We ran r2SCAN+rVV10 on PbRbCl3 in R-3, no. 148 and found that its electron effective mass m* is 0.87 m_0.